Ag5Au6 [C2/m] / r2SCAN / volume: 18.1 Å³ per atom